| formula | symmetry | system | method | result | expt. |
|---|---|---|---|---|---|
| B13C2 | R-3m | -0.75% biaxial strain in the (10-10) plane | MACE-MPA-0 (machine-learned potential) | volume 7.3 Å³ per atom | - |
| ilmenite NaSbO3 | R-3 | -1% biaxial strain in the (0001) plane | DFT-PBEsol | lattice constant a 5.282 Å; lattice constant c 16.12 Å; density 4.931 g/cm³; mean distance to the nearest neighbour 2.054 Å; shortest distance from Sb to its first shell of neighbours 1.991 Å; longest distance from Sb to its first shell of neighbours 2.021 Å | unstrained NaSbO3 (E2_2 (ilmenite type), R-3): a = 5.33, c = 15.98 Å; unstrained NaSbO3 (brizziite, R-3): density 4.82 g/cm³ (specific gravity) |